[PBEsol] Cs2PdF6 [Fm-3m, #225]: G_Hill = 7.13 GPa, Young's modulus (Voigt–Reuss–Hill average) = 18.81 GPa, second-order elastic constant C11 = 26.78 GPa, second-order elastic constant C12 = 12.53 GPa, second-order elastic constant C44 = 7.14 GPa
[r2SCAN] NiPt5Cu4Ga2 [C2/m, #12], at 12 GPa: volume = 12.7 Å3/atom
[r2SCAN] HgZnSe2 [P-4m2]: isotropic average of the lattice thermal conductivity tensor at 300 K = 1.838 W m⁻¹ K⁻¹, lattice thermal conductivity κ⊥ (normal to c) at 300 K = 2.084 W m⁻¹ K⁻¹, lattice contribution to the c-axis thermal conductivity at 300 K = 1.345 W m⁻¹ K⁻¹, mean κ_lat of the monoisotopic crystal at T = 300 K = 1.853 W m⁻¹ K⁻¹
[LDA] Li2NaTaS4 [P-42m, #111], +3% biaxial strain in the (001) plane: E_strained − E_unstrained = 4.749 meV/atom, average in-plane stress (σxx + σyy)/2 (tensile > 0) = 0.808 GPa
[PBEsol] Ba3STe2 [P-3m1, #164]: second-order elastic constant C33 = 53.49 GPa, second-order elastic constant C44 = 29.30 GPa, Poisson's ratio (Voigt–Reuss–Hill average) = 0.267, polycrystalline longitudinal sound velocity = 3.519 km/s, polycrystalline shear wave velocity = 1.984 km/s, θD from elastic constants = 195.0 K
[PBEsol] Pd3In [Pm-3m, #221], +0.75% biaxial strain in the (111) plane: density of states within about 0.2 eV of the Fermi energy = 0.834 states/eV per atom, average band velocity magnitude at EF = 3.468 10⁵ m/s, E_strained − E_unstrained = 1.531 meV/atom, average in-plane stress (σxx + σyy)/2 (tensile > 0) = 2.044 GPa
[BEEF-vdW] Nb3Pd [P4/mmm]: formation energy from the elements = -0.08 eV atom⁻¹
[LDA] ZnN [F-43m, #216]: volume = 11.0 Å3/atom